InGaZnO4 (amorphous, quench rate = 270 K/ps), Ga atom (neighbours O at 1.88, 1.88, 1.94, 1.96 and 2.10 Å; nearest metal Zn at 2.73 Å; 2.7 Å from the defect) at interstitial H (charge +1; as a hydroxyl; nearest metals Zn at 2.3 Å, Zn at 2.5 Å, Ga at 2.7 Å, Ga at 3.0 Å and In at 3.0 Å); LAK ΔSCF on r2SCAN geometries (remark: not checked against measurements; a learned potential made the glass; without the cell's charged background, about 0.2 eV higher per unit of positive charge); Ga 2p chemical shift in binding energy, referenced to the average of all Ga sites in the defect-free film 0.55 eV